Computed values

thermal ALD of CuAl2 on Al/Cu-terminated θ-CuAl2(101) from Cu(P(CH3)3)(acac), then Al(N(CH3)2)3, then H2, doses: 10 Pa for 2 s then 100 Pa for 10 s then 100 Pa for 10 s, with 5 s purges, acac: acetylacetonate by a mean-field microkinetic model on optB88-vdW//rev-vdW-DF2 (worse than guessing on published processes) (remark: this model missed its lab check; growth from the precursor alone may be false; the precursor already loosens a ligand as it lands; the model has no sink for the precursor's carbon, so any that stays limits growth; saturation is unsure, as dense layers rebuild the surface; no growth of CuAl2, with solid C favoured; that may be false, as this functional puts deposition too far uphill) => net Al deposition per ALD cycle at 100 °C 0.00 atoms/nm², net Cu deposition per ALD cycle at 100 °C 0.00 atoms/nm², net Al deposition per ALD cycle at 200 °C -0.013 atoms/nm², net Cu deposition per ALD cycle at 200 °C 0.0069 atoms/nm²
thermal ALD of NiAl on Al-terminated NiAl(100) from Ni(EtCp)2, then Al(CH3CH(CH2)CH3)3, doses: 10 Pa for 2 s then 100 Pa for 10 s, with 5 s purges by a mean-field microkinetic model on rev-vdW-DF2 (worse than guessing on published processes) (remark: this model missed its lab check; the model has no sink for the precursor's carbon, so any that stays limits growth; the cycles deposit an excess of the co-reactant's metal, with solid Al4C3 favoured; the co-reactant alone keeps depositing its own metal) => net Al deposition per ALD cycle at 200 °C 80 atoms/nm², net Ni deposition per ALD cycle at 200 °C 0.0089 atoms/nm²
thermal ALD of CuAl on Al/Cu-terminated η2-CuAl(001) (axes b < c < a) from [CuCl]3, then Al(CH3)2Cl, then H2, doses: 10 Pa for 2 s then 100 Pa for 10 s then 100 Pa for 10 s, with 5 s purges by a mean-field microkinetic model on r2SCAN+rVV10//rev-vdW-DF2 (worse than guessing on published processes) (remark: this model missed its lab check; growth may be false or begin too cold, as the functionals may put it too far downhill; growth from the precursor alone may be false; saturation is unsure, as dense layers rebuild the surface; self-limited growth, off the film's composition; the amount may depend on the film's assumed reach) => net Al deposition per ALD cycle at 300 °C 10 atoms/nm², net Cu deposition per ALD cycle at 300 °C 23 atoms/nm²
thermal ALD of RuAl on Al/Ru-terminated RuAl(110) from RuO4, then AlH3(N(CH3)3), doses: 10 Pa for 2 s then 100 Pa for 10 s, with 5 s purges by a mean-field microkinetic model on rev-vdW-DF2 (worse than guessing on published processes) (remark: this model missed its lab check; saturation is unsure, as dense layers rebuild the surface; the cycles deposit an excess of the co-reactant's metal, off the film's composition, with solid Al2O3 favoured; the amount may depend on the film's assumed reach; the co-reactant alone keeps depositing its own metal) => net Al deposition per ALD cycle at 300 °C 1e+07 atoms/nm², net Ru deposition per ALD cycle at 300 °C 4.3 atoms/nm²
thermal ALD of ZrAl3 on Al-terminated D023-ZrAl3(110) from Zr(CH3O)(MeCp)2(CH3), then Al(CH3)3, doses: 10 Pa for 2 s then 100 Pa for 10 s, with 5 s purges by a mean-field microkinetic model on rev-vdW-DF2 (worse than guessing on published processes) (remark: this model missed its lab check; the model has no sink for the precursor's carbon, so any that stays limits growth; no growth of ZrAl3, with solid C favoured; that may be false, as this functional puts deposition too far uphill) => net Al deposition per ALD cycle at 200 °C 0.00 atoms/nm², net Zr deposition per ALD cycle at 200 °C 0.00 atoms/nm², net Al deposition per ALD cycle at 300 °C 0.00 atoms/nm², net Zr deposition per ALD cycle at 300 °C 0.00 atoms/nm²
thermal ALD of Ni2Al3 on Al-terminated Ni2Al3(10-11) from Ni(iPr-amd)2, then Al(C2H5)3, doses: 10 Pa for 2 s then 100 Pa for 10 s, with 5 s purges, iPr-amd: N,N'-diisopropylacetamidinate by a mean-field microkinetic model on r2SCAN+rVV10//rev-vdW-DF2 (worse than guessing on published processes) (remark: this model missed its lab check; the precursor already loosens a ligand as it lands; the model has no sink for the precursor's carbon, so any that stays limits growth; saturation is unsure, as dense layers rebuild the surface; growth, with solid AlN favoured; the co-reactant alone keeps depositing its own metal; not yet steady) => net Al deposition per ALD cycle at 300 °C 0.28 atoms/nm², net Ni deposition per ALD cycle at 300 °C 0.17 atoms/nm²
thermal ALD of CoAl on Al/Co-terminated CoAl(110) from Co(tmeda)Cl2, then AlH(CH3)2, doses: 10 Pa for 2 s then 100 Pa for 10 s, with 5 s purges, tmeda: tetramethylethylenediamine by a mean-field microkinetic model on optB88-vdW//rev-vdW-DF2 (worse than guessing on published processes) (remark: this model missed its lab check; the model has no sink for the precursor's carbon, so any that stays limits growth; no growth of CoAl, with solid C favoured; that may be false, as this functional puts deposition too far uphill; the co-reactant alone keeps depositing its own metal) => net Al deposition per ALD cycle at 200 °C 0.73 atoms/nm², net Co deposition per ALD cycle at 200 °C 0.00 atoms/nm²
thermal ALD of Al3Ti on Al-terminated Al3Ti(110) from Ti(N(CH3)2)2Cl2, then Al(C2H5)3, doses: 10 Pa for 2 s then 100 Pa for 10 s, with 5 s purges by a mean-field microkinetic model on rev-vdW-DF2 (worse than guessing on published processes) (remark: this model missed its lab check; growth from the precursor alone may be false; the model has no sink for the precursor's carbon, so any that stays limits growth; saturation is unsure, as dense layers rebuild the surface; the cycles deposit an excess of the co-reactant's metal, with solid C favoured; the co-reactant alone keeps depositing its own metal; the precursor alone deposits more if its residues can form a compound; not yet steady) => net Al deposition per ALD cycle at 400 °C 6.2 atoms/nm²